[PET-OMat-S (machine-learned potential)] trigonal CdCu3O4 (P3m1): lowest zone-centre optic mode frequency (negative when imaginary) = 24.99 1/cm
[PET-OMAD-S (machine-learned potential)] PtAu (P4/mmm), -0.5% biaxial strain in the (110) plane: lowest zone-centre optic mode frequency (negative when imaginary) = 105.8 1/cm
[PBE+D3] CsICl2 (R-3m): lowest zone-centre optic mode frequency (negative when imaginary) = 49.55 1/cm
[PET-OMAD-S (machine-learned potential)] rhombohedral ordered Ge0.25Si0.75 (R3m): lowest zone-centre optic mode frequency (negative when imaginary) = 84.45 1/cm
[PET-OMat-S (machine-learned potential)] trigonal TiVMoN3 (P3m1): lowest zone-centre optic mode frequency (negative when imaginary) = 116.7 1/cm
[PET-OMat-S (machine-learned potential)] tetragonal NiF2 (P42/mnm), at the lattice parameters of VF2: lowest zone-centre optic mode frequency (negative when imaginary) = 128.4 1/cm
[PBEsol] Mg3Zn2S5 (I4/mmm): lowest zone-centre optic mode frequency (negative when imaginary) = 30.80 1/cm
[SevenNet-l3i5 (machine-learned potential)] orthorhombic ordered Ta0.5Nb0.5 (Cmmm), +1.5% [010]/[001] shear strain: lowest zone-centre optic mode frequency (negative when imaginary) = 99.56 1/cm
[r2SCAN] InGaS3 (R3c), +3% biaxial strain in the (0001) plane, other dimensions held: lowest zone-centre optic mode frequency (negative when imaginary) = 45.37 1/cm
[MACE-MPA-0 (machine-learned potential)] rhombohedral CrMoN2 (R-3m) (remark: not the ground state; doubtful: it relaxed to a cell whose proportions differ from the given one's by over 8%): lowest zone-centre optic mode frequency (negative when imaginary) = -77.77 1/cm
[Stillinger-Weber (force field)] tetragonal ordered ZnS0.5Se0.5 (P-4m2), +0.8% (110) biaxial strain: lowest zone-centre optic mode frequency (negative when imaginary) = 138.4 1/cm
[SevenNet-l3i5 (machine-learned potential)] rhombohedral HfNbO4 (R-3m): lowest zone-centre optic mode frequency (negative when imaginary) = 85.67 1/cm